Formula; Case; Functional; Remark; Reactive adsorption energy from the gas (negative if exothermic) [eV]
WF₆ adsorbed on AlN(10-10) carrying a single NH₂ on every top-layer Al and a single H on every top-layer N; coverage 1.08 per nm², reacted: split into WNH2F5 (with NH2 from the surface, on N) and F (on Al), 1 W-F bond opened; r2SCAN+rVV10; "not checked against measurements; other products may be lower"; -1.95
trifluoroacetylacetone (enol) adsorbed on bare monoclinic HfO2(-111); coverage 0.76 per nm², reacted: split into C5H4O2F3 (on Hf) and H (on O), 1 O-H bond opened; rev-vdW-DF2//r2SCAN+rVV10; "not checked against measurements; other products may be lower"; -2.54
Cl₂ adsorbed on θ-TaN(0001) terminated by a complete layer of NH at the sites of the next N; coverage 1.12 per nm², reacted: split into 2 × Cl (unbound), 1 Cl-Cl bond opened; rev-vdW-DF2; "not checked against measurements; an idealized termination; other products may be lower"; -1.44
trisilylamine adsorbed on chlorinated rutile TiO2(110), with 2.6 terminal Cl and 2.6 bridging Cl per nm²; coverage 0.87 per nm², reacted: split into Si2NH7 (unbound) and SiH2Cl (with Cl from the surface, on O), 1 Si-N and 1 Si-H bonds opened and 1 N-H bond formed; r2SCAN+rVV10; "not checked against measurements; electrons probably enter the slab's conduction band, so it's sensitive to the cell and method; depends on the slab's thickness; other products may be lower"; -2.01
iPrOH adsorbed on bare GaN(10-10); coverage 1.01 per nm², reacted: split into C3H7O (on Ga) and H (on N), 1 O-H bond opened; HSE06-D3//r2SCAN+rVV10; "not checked against measurements; other products may be lower"; -2.60
SiHCl₃ on hydroxylated β-Ga₂O₃(010) with 5.8 nm⁻² terminal and 5.8 nm⁻² bridging OH; coverage 0.73 per nm², reacted: split into SiHCl2 (on O) and Cl (on Ga), 1 Si-Cl bond opened; rev-vdW-DF2//r2SCAN+rVV10; "not checked against measurements; other products may be lower"; -1.36
atomic N on β-Si₃N₄(10-10) with NH₂ and NH groups at 4.5 and 4.5 per nm² respectively; coverage 0.76 per nm², reacted: N2H2 (with NH2 from the surface, on Si); r2SCAN+rVV10; "not checked against measurements; other products may be lower"; -2.50
enol H(hfac) adsorbate on clean Ti(0001); coverage 0.84 per nm², reacted: split into C5HO2F4 (on Ti), 2 × F (on Ti) and H (on Ti), 1 O-H and 2 C-F bonds opened; vdW-DF2; "the same calculation in r2SCAN+rVV10 missed its lab check; other products may be lower"; -11.46
F₂ on the Si₀.₅Ge₀.₅(100) surface bearing OH on Si and H on Ge of every dimer in the alternate-side configuration; coverage 0.82 per nm², reacted: split into 2 × F (on Si), 1 F-F bond opened; r2SCAN+rVV10; "not checked against measurements; one random arrangement of the alloy"; -8.20
F₂ adsorbate on a clean bixbyite In₂O₃(111) slab; coverage 0.56 per nm², reacted: split into 2 × F (on In), 1 F-F bond opened; ωB97M-V//r2SCAN+rVV10; "not checked against measurements; other products may be lower"; -4.04
MoF6 adsorbed on bare bixbyite Y2O3(111); coverage 0.52 per nm², reacted: split into MoF5 (on O and Y) and F (on Y), 1 Mo-F bond opened; r2SCAN+rVV10; "not checked against measurements; other products may be lower"; -3.77
NH₂ adsorption on SH- and H-covered Ge(100)-2×1, one SH and one H per dimer, all SH on the same side of the row; coverage 0.78 per nm², reacted: NH3 (with H from the surface, on Ge); HSE06-D3//r2SCAN+rVV10; "not checked against measurements; electrons probably enter the slab's conduction band, so it's sensitive to the cell and method; other products may be lower"; -2.10